gaseous CrCp(OH), name: (cyclopentadienyl)(hydroxo)chromium / binary-encounter-Bethe (BEB) theory on G0W0 levels//ωB97X-D3(BJ) (remark: not checked against measurements) / k_ion (Maxwellian electrons, kBT = 2 eV): 7.5e-16 m³/s / k_ion (Maxwellian electrons, kBT = 3 eV): 4.9e-15 m³/s / k_ion (Maxwellian electrons, kBT = 5 eV): 2.7e-14 m³/s / k_ion (Maxwellian electrons, kBT = 10 eV): 1.3e-13 m³/s
B-doped silica glass with B/Si = 4/15 (simulated as Si₃₀B₈O₇₂), one H2O molecule, at one cell's bottleneck, in a ring of 8 Si, 2 B and 10 O atoms, centred 2.24 Å from the nearest atom of the undisturbed glass, closest contact H to O 2.07 Å, at the transition state / r²SCAN+rVV10 (remark: the glass is a bond-switching model) / 7th largest harmonic wavenumber of the guest species with the host immobilized: 230 cm-1 / 8th largest harmonic wavenumber of the guest species with the host immobilized: 100 cm-1
SnS-structured monolayer SnSiSeTe with Si and Se uppermost and Sn and Te lowermost, undistorted form, lattice and atoms fully relaxed / r²SCAN+rVV10 (remark: not checked against measurements; the gap closes away from the polar form, so it's sensitive to the k-mesh) / energy measured from that of the polar phase: 365.71 meV per 4-atom cell
one Cs atom on free-standing monolayer InSe with one Se vacancy in the upper face / rev-vdW-DF2 on r²SCAN+rVV10 geometries (remark: the same calculation in r2SCAN+rVV10 missed its lab check; may not be converged) / energy at the penetration transition state, referenced to the free atom: 0.73 eV / transition-state energy for passing through the sheet, relative to an adatom on the pristine sheet: 2.65 eV
amorphous InGaZnO4 with 6.9 OH per nm², band of the bend of OH bonded to Ga and In (mixed with the bend of OH bonded to two Zn; the 3rd highest in wavenumber of 3 such; one mode per cell) at the reacting site before the step O-H* + O-AlMe2* → (O)2AlMe* + CH4 (earlier: AlMe3 monomer binds at O-H and loses Me as CH4), 1.2 nm² cell / r²SCAN+rVV10 (remark: one small patch, and a learned potential made the glass; noisy force constants) / contribution of the assigned motion to the band: 49 %
HCl(ads) → Cl(ads) + H(ads) on RuAl(100) (Al termination) with 5.6 Cl nm⁻² preadsorbed, cell cross-section 1.07 nm^2 / r²SCAN+rVV10//rev-vdW-DF2 (remark: not checked against measurements; an adsorbed state may be short-lived; the search may have missed a lower arrangement of the layer) / reaction energy for separately adsorbed reactants and products: -1.12 eV
polar orthorhombic (Pca21) Hf₀.₅Zr₀.₅O₂ with Sn on 6.25% of the cation sites, uniform cation-plane-crossing switching path through Pbcm (oxygen crosses), (111) film, ε_biax = +2%, one quasirandom Hf₁₅Zr₁₅Sn₂O₆₄ cell / DFT (PBEsol) (remark: not checked against measurements) / ΔEsw (switching barrier): 171.6 meV per formula unit / end-point energy difference of the switching path (final minus initial) at fixed dopant arrangement: 4.0 meV per formula unit / spontaneous polarisation along c, taken as half the switched charge: 73.4 μC/cm²
hydroxylated α-cristobalite SiO₂(101) (single silanols, 4.9 OH/nm²), reaction O-Sn(NMe2)3* + H2 → O-SnH(NMe2)2* + HNMe2 (co-reactant's ligand exchange; following O-H* + Sn(NMe2)4 → O-Sn(NMe2)3* + HNMe2; the grafted Sn is bonded to one O of the surface), slab area 1.63 nm² per cell / HSE06-D3(BJ)//r²SCAN+rVV10 (remark: r2SCAN+rVV10 missed its lab check on barriers) / intrinsic activation energy (adsorbed state to transition state): 0.83 eV / ΔETS (vs. separated reactants): 0.71 eV / back-reaction barrier from the surface-bound products: 1.31 eV / overall activation energy (maximum energy increase from any state to any later state, including desorption): 0.83 eV
pristine (110) face of NiAl, ordered monolayer of the phosphonic acid C11H25O4P (R-PO(OH)2 → RPO3H* + ½ H2, R = 11-hydroxyundecyl), molecules packed at 3.46 per nm², 2 to a cell / optB88-vdW on rev-vdW-DF2 geometries (remark: not checked against measurements; noisy by about 0.05 eV) / bare-surface work function Φ0: 4.90 eV
elementary step CH₃NH₂* → CH₂NH₂* + H* on D0₂₃-type ZrAl₃(110) with Al termination / harmonic transition-state theory on optB88-vdW//rev-vdW-DF2 (remark: the same calculation in rev-vdW-DF2 missed its lab check on barriers) / log10 of the forward rate coefficient in s⁻¹ at 200 °C: -2.6 / log10 of the forward rate coefficient in s⁻¹ at 300 °C: 0.1 / log10 of the forward rate coefficient in s⁻¹ at 400 °C: 2.0 / log10 of the reverse rate constant in s⁻¹ at 300 °C, per site at unit coverages: -1.4 / log10 of the reactive sticking coefficient at 300 °C: -7.1
amorphous In-Zn-O with In:Zn = 5:1, O atom (bonded to 3 In and 1 Zn at 2.08 to 2.17 Å), pristine, quenched model 4 / DFT (r2SCAN) (remark: such values missed their lab check; a learned potential made the glass) / electric quadrupole coupling constant C_Q of the O-17 nucleus: 2.77 MHz / electric field gradient asymmetry parameter: 0.72
α-Al₂O₃, Mg(Al)-N(O) complex, charge 0, spin 1, about C1 symmetry, nucleus: Al with 5 O at 1.80 to 1.94 Å and 1 N at 2.25 Å, 2.25 Å from the atom with the most spin / hybrid DFT (HSE06) (remark: the isotropic part lacks core polarization) / ²⁷Al Fermi contact coupling A_iso: -10.6 MHz / axial part b of the aluminum-27 hyperfine interaction (A∥ = A_iso + 2b): 2.21 MHz
a free-standing (-111) film of 6 cation layers cut from monoclinic (P21/c) Hf0.5Zr0.5O2, Hf and Zr in alternate planes, bare, doped with 1 Ba for Hf and 1 O vacancy per 44 Å² cell, dopants in the second cation layer / one-shot HSE06 on r²SCAN+rVV10 orbitals and geometries (remark: not checked against measurements; the k-mesh can miss a band edge) / dopant-side surface ionization potential: 6.96 eV / IE (face away from the dopants): 7.58 eV / dopant-side electron affinity: 2.04 eV / EA (far face): 2.67 eV / theoretical bandgap energy (counting any surface states): 4.91 eV
interstitial H in amorphous In-Ga-Zn oxide (In:Ga:Zn = 4:2:3), 168-atom sample no. 2, Fermi level at the conduction band minimum, against ½H2 / hybrid DFT (HSE06) (remark: a learned potential made the glass; not checked against measurements; includes a lasting rearrangement of the glass) / ΔEf of OH adjacent to two trapped electrons at its lowest-energy site (q = -1): 0.30 eV
diamond (C), Co(C) defect, charge 0, spin 1/2, about C2v symmetry, nucleus: Co with 4 C at 1.73 to 1.75 Å, part of the defect and with the most spin / PBEsol on HSE06 geometries / Voronoi spin population of the atom: 0.462 electrons
TiN/o-Hf₀.₅Zr₀.₅O₂/TiN stack in short circuit ((001)-oriented Pca2_1 film, Ti-terminated (111) electrodes), 8 cation planes thick, ordered alloy, rock-salt TiN strained to fit the film, abrupt single-domain model, polarization counted from cubic fluorite, with 1/2 O added and 1/2 H added for each outermost cation at its top interface, polarized away from the top interface / PBEsol with a finer k-mesh on r²SCAN+rVV10 geometries (remark: the same calculation in HSE06 missed its lab check; the film became distorted at an interface) / n-type Schottky barrier with polarisation pointing away from the interface: 0.65 eV / Φn (P pointing toward the interface): 0.29 eV / Φp (P pointing away from the interface): 3.36 eV / hole barrier Φh at the interface with positive bound polarization charge: 3.72 eV